DFT results

Within revTPSS, rutile SnO2 (space group P42/mnm) (+1.6% biaxial strain in the (001) plane) is found to have a mean electron mass of 0.17 electron masses. When unstrained SnO2 (rutile, P42/mnm) is measured, the electron mass is 0.24 m_e. I2 Nb1 P2 Sc1 (space group Pm) was studied in vdW-DF-C09, where its mean electron mass equals 1.33 electron masses. As1 Cl3 (space group R3̄) (P = 1 GPa) was studied in optB88-vdW, where its mean electron mass equals 1.16 electron masses. O2 Pb1 Sn1 (space group Cmc2₁) (P = 4.5 GPa) was studied in PBE+rVV10L, where its mean electron mass equals 0.23 electron masses. B3 Ba1 Li1 S6 (space group Cc) ((001) plane strained biaxially by +1%) was studied in PBE (remark: doubtful), where its mean electron mass equals 1.57 electron masses. Within LAK, Cd4 Ge1 N8 Si3 (space group P1) (constrained to the Zn₄Si₃GeN₈ lattice) is found to have a mean electron mass of 0.36 electron masses. thenardite (Na₂SO₄) was studied in rSCAN, where its mean electron mass equals 0.53 electron masses. Within PBEsol, NaTlZn2F6 (space group Pmm2) (at 5 GPa) is found to have a mean electron mass of 0.59 electron masses.